With DFT-LDA, we obtain for tetragonal CoAu2Ni2 [I4mm] a calculated band gap of 0.00 eV. With HSE06 hybrid DFT, we obtain for monoclinic NaAlAs [C2/m] a calculated band gap of 0.39 eV. With HSE06 hybrid DFT, we obtain for orthorhombic YLuAu2In4 [Amm2] (lattice parameters set to YLuNi2In4 values) a calculated band gap of 0.00 eV. Calculations on PbTiO3 [Amm2] with GLLB-SC yield a calculated band gap of 3.38 eV.